DFT results

When a slab model of the (001) surface of intermetallic In$_{2}$Sn (about 7 Å thick ({110} on the underlying tetragonal axes), with Cd for the outermost In) is calculated with RPBE, the mean density of states in a window of roughly ±0.2 eV centred on E$_{F}$ is 0.522 states/eV per atom.

We ran DFT-PBEsol on gamma-triphosphorus pentanitride(100) surface (3.9 Å film) and found that its γ$_{surf}$ is 2.73 J/m².

We ran SevenNet-0 (machine-learned potential) on ordered Ta$_{0.5}$Nb$_{0.5}$As$_{0.5}$P$_{0.5}$(100) surface (Imm2) (10.0 Å film) and found that its γ$_{surf}$ is 1.83 J/m².

When a neutral Mo-on-Nb antisite in NbMoS2Se2 (P-6m2) (24-atom cell, from the pure elements) is calculated with rev-vdW-DF2, the defect formation enthalpy ΔH$_{f}$ is 0.58 eV.

We ran DFT (LDA) on a neutral vacant Zr site (site 1 of 2) in ordered Hf$_{0.25}$Zr$_{0.75}$O$_{2}$ (I-42m) (24-atom cell, from the pure elements) and found that its defect formation enthalpy ΔH$_{f}$ is 17.48 eV.

When a neutral vacant Y site in yttrium gallium nitride YGa$_{2}$N$_{3}$ (P3m1) (24-atom cell, from the pure elements) is calculated with DFT-PBEsol (remark: doubtful: it includes the strain energy of another functional's geometry), the defect formation enthalpy ΔH$_{f}$ is 4.43 eV.

We ran DFT-PBE on a neutral vacant P site in AlGaNP (R3m) (28-atom cell) and found that its average outward relaxation of the first-neighbor shell around the defect is -0.166 Å and its greatest distance moved by any host atom is 0.332 Å.

We ran MACE-MPA-0 (machine-learned potential) on Ni$_{5}$TiBSi$_{2}$ (Amm2) and found that its bulk modulus K is 187 GPa.

When rock-salt indium nitride(001) surface (7.1 Å film) is calculated with PBE+D3, the WF is 4.33 eV.

When Hf on the Ti site (site 2 of 2) in titanium vanadium silicide Ti$_{3}$VSi$_{8}$ (C222) (1 in 6) is calculated with DFT-r2SCAN (remark: doubtful: it includes the strain energy of another functional's geometry), the substitutional energy is 0.34 eV.

When ordered InGa$_{0.5}$Al$_{0.5}$O$_{3}$ (R3) is calculated with DFT-HSE06, the calculated E$_{gap}$ is 4.13 eV.

When intermetallic Ni$_{2}$Cu$_{5}$(100) surface (C2/m) (8.2 Å film) is calculated with DFT-r2SCAN, the average nearest-neighbour interatomic distance is 2.446 Å, the film thickness measured between the outermost atomic centers is 7.509 Å and the closest atom–atom distance is 2.392 Å.